Simulation summary

[r2SCAN+rVV10] Al2In2PAsSb2 (Amm2) (remark: doubtful: it includes the strain energy of another functional's geometry): formation energy referenced to the Amm2 phases of Al4PAsSb2 and In4PAsSb2 = 8.548 meV per atom